Simulation summary

compound	space group	theory	result
Hf<sub>2</sub>Zn<sub>3</sub>Ga<sub>3</sub>	Pmmm	r²SCAN	interband part of Im ε(ω) at a photon energy of 0.5 eV 12; interband part of Im ε(ω) at a photon energy of 0.75 eV 12; interband part of Im ε(ω) at a photon energy of 1 eV 11; interband part of Im ε(ω) at a photon energy of 1.25 eV 11; interband part of Im ε(ω) at a photon energy of 1.5 eV 14; interband part of Im ε(ω) at a photon energy of 2 eV 23
Ba6S2I3Br	C2/m	r²SCAN+rVV10	mean net atomic charge of Ba from Bader analysis 1.20 e; mean net atomic charge of S from Bader analysis -1.65 e; mean net atomic charge of I from Bader analysis -0.96 e; mean net atomic charge of Br from Bader analysis -1.03 e
Ag5S2F2	C2/m	r²SCAN	shortest Ag–F distance 2.22 Å; shortest Ag–S distance 2.41 Å
PuICl<sub>6</sub>	C2/m	r²SCAN+rVV10	mean Pu Bader volume 16.9 Å^3; mean I Bader volume 44.3 Å^3; mean Cl Bader volume 32.1 Å^3
BaAuVTe<sub>3</sub>	P2<sub>1</sub>/m	r²SCAN+rVV10	magnetic moment at the V site 2.29 Bohr magnetons
Zr<sub>5</sub>Ru	P4/mmm	r²SCAN	interband part of Im ε(ω) at a photon energy of 3 eV 16; interband part of Im ε(ω) at a photon energy of 5 eV 9.5
Na<sub>4</sub>NpO<sub>4</sub>(OH)<sub>3</sub>·2H<sub>2</sub>O	P-1	r²SCAN	magnetic moment 0.00 μB/atom
Sr<sub>3</sub>LaSb<sub>3</sub>	Cc	r²SCAN+rVV10	average volume per atom 34.5 Å³/atom
Ca<sub>2</sub>OClF	C2/m	r²SCAN shifted to the HSE06 gap	optical absorption edge at 1 μm⁻¹ (direct transitions only) 5.62 eV; theoretical absorption onset energy minus bandgap 0.26 eV; optical absorption edge at 10 μm⁻¹ (direct transitions only) 6.46 eV; direct contribution to the absorption coefficient at 589 nm 0.00 per μm; ideal solar cell efficiency for a 0.5 μm thick absorber with direct absorption only 0.0 %
K2Ba(CO3)2	R-3m	r²SCAN	effective mass of conduction electrons within the a–b plane 0.64 mₑ; electron effective mass along [001] 1.1 mₑ
K<sub>4</sub>Ti<sub>2</sub>(PO<sub>4</sub>)F<sub>9</sub>	P2<sub>1</sub>/c	r²SCAN	formation enthalpy -3.28 eV/atom
ScCo<sub>2</sub>Al	Fm-3m	r²SCAN	electron occupation of the 3d subshell per scandium atom 2.1; occupied Sc 3d band center relative to the Fermi level -2.07 eV; electron occupation of the 3d subshell per cobalt atom 8.0; occupied Co 3d band center relative to the Fermi level -1.49 eV; electron occupation of the 3p subshell per aluminum atom 2.5; occupied Al 3p band center relative to the Fermi level -2.86 eV